DFT results

r2SCAN meta-GGA gives a Ga atom (bonded to 5 O at 1.87 to 2.04 Å) in low-density amorphous InGaZnO4 (4.75 g/cm³) (quenched sample no. 1, free of defects) (remark: such values missed their lab check; a learned potential made the glass) a quadrupole interaction constant C_Q of the ⁷¹Ga nucleus of 6.1 MHz and an EFG asymmetry parameter η of 0.72.